* Ga_Al point defect close to the interface of amorphous Al2O3 on amorphous InGa3Zn2O8, a-Al2O3 side, 0.3 Å from interface 2, site with 4 O nearest neighbors: HISS (remark: one site in one model; shallow levels aren't counted) stable charge state q at E_F = E_V (amorphous InGa3Zn2O8) 2 e, thermodynamically stable charge state for E_F at the a-InGa3Zn2O8 CBM 0.00 e